Simulation summary

compound & system & functional & remark & (+1/-1) charge transition level above the VBM of monoclinic ZrO$_2$ [eV] \\
\hline
H atom in an interstitial position near the boundary between monoclinic ZrO$_2$(001) and amorphous SiO$_2$ & amorphous SiO$_2$ layer, 0.9 Å away from interface 1, bonded to 1 oxygen when the charge is +1 and to 1 silicon when it is -1 & DFT-r2SCAN & one site in one model; includes a wider rearrangement of the stack; its depth differs with its charge; the same calculation in HSE06 missed its lab check & 3.49 \\